1. gaseous WF4Cl, name: chlorotetrafluorotungsten: PBE0-D3(BJ)//ωB97X-D3(BJ) (remark: not checked against measurements) vertical ionization energy 9.27 eV, adiabatic ionization energy 8.81 eV, vertical electron affinity 1.70 eV, adiabatic electron affinity 2.49 eV, anion vertical detachment energy 3.11 eV
2. an antiparallel bilayer of MgCl2 on H-MoTe2 with its upper layer shifted 7/12 of the cell's long diagonal from AbA AcB stacking, sites lettered from the bottom, anions in capitals, strained to a common lattice, AbA BaC is at 1/3: r2SCAN+rVV10 (remark: not checked against measurements) energy relative to AbA BaC stacking 11.03 meV per unit cell, interlayer spacing between the facing atomic planes 3.551 Å, electrostatic potential step (vacuum above minus below) 157.7 mV
3. gas-phase dissociative ionization e⁻ + SiCl3(NHtBu) → SiCl2(NHtBu)⁺ + Cl + 2 e⁻: B2GP-PLYP-D3(BJ)//ωB97X-D3(BJ) (remark: not checked against measurements) thermochemical threshold energy at 0 K 11.27 eV
4. elemental silicon-I, In_Si–Fe_i complex, charge 0, spin 3/2, about C2v symmetry, nucleus: Si with 3 Si at 2.33 to 2.34 Å, 1 Fe at 2.45 Å and 1 In at 2.62 Å, 2.45 Å from the atom with the most spin, mean of 2 alike: HSE net spin on the atom (in its Voronoi cell) 0.049 electrons, net p spin on the atom (in its PAW sphere) 0.020 electrons, net d spin on the atom (in its PAW sphere) -0.001 electrons
5. freestanding HfO2 membrane with (110) faces and 6 cation layers, derived from the tetragonal P42/nmc polymorph, indexed in a 3.6 × 3.6 × 5.2 Å basis, double-sided HF adsorption, 2 per side per 26 Å² cell: HSE06 on r2SCAN+rVV10 geometries (remark: not checked against measurements) energy of the crystal that it was cut from relative to the bulk monoclinic (P21/c) phase 154.7 meV per cation
6. Hf(OMe)4 adsorbed on bare Mo(110), non-dissociative adsorption, θ = 0.89 nm⁻²: r2SCAN+rVV10 shortest bond from adsorbate Hf to surface Mo 2.78 Å, shortest bond from adsorbate O to surface Mo 2.11 Å, largest change in Hf-O bond length on adsorption 0.201 Å, largest change in C-O bond length on adsorption 0.029 Å
7. solid Ru(C12H13)(C5H5) (C12H13 has SMILES C1=CC(CCc2ccc[cH-]2)=CC1), P21/c molecular crystal, 4 f.u. per primitive unit cell, hypothetical packing using the Fe analogue as template, disorder reduced to one ordered configuration: rev-vdW-DF2 (remark: this method missed its lab check on differences between like compounds; this functional's sublimation energies depend on the pseudopotentials) static sublimation energy (no vibrations) 130.3 kJ/mol, sublimation enthalpy at 298 K (estimated as the static energy minus 2RT) 125.4 kJ/mol, energy to separate the crystal into unrelaxed molecules 133.6 kJ/mol, energy change of a free molecule on relaxing from its shape in the crystal -3.3 kJ/mol
8. single Ta adsorbate per surface cell on the (110) surface of CsCl-type NiAl, surface unit cell of area 93 Å²: LAK + Boltzmann transport (remark: the same calculation in r2SCAN missed its lab check on pure metals) diffuseness 1 - p of electron scattering (share of drift momentum lost, 0 if specular) 0.627, added resistivity times thickness per surface of a thick film (averaged over current directions) 8.73 μΩ cm nm, added resistivity times thickness per surface of a thick film (current along [001]) 5.65 μΩ cm nm, added resistivity times thickness per surface of a thick film (current along [1-10]) 11.83 μΩ cm nm, diffuse-scattering cross-section per defect 37.3 Å², rise in resistivity times thickness over the clean surface's, scaled to one defect per nm² 5.19 μΩ cm nm